{"compound": "NiAgAl2", "space_group": "P4/mmm", "system": "Ni_Ag^0 center, 32-atom cell", "method": "r²SCAN", "average nearest-neighbor outward relaxation at the defect site [Å]": -0.067, "maximum displacement of a host atom from its unrelaxed position [Å]": 0.080}
{"compound": "Ga2TeSe2", "space_group": "P1", "method": "PET-OMat-S+D3(BJ) (machine-learned potential)", "polycrystalline shear wave velocity [km s⁻¹]": 2.005, "Debye temperature from elastic constants [K]": 221.3}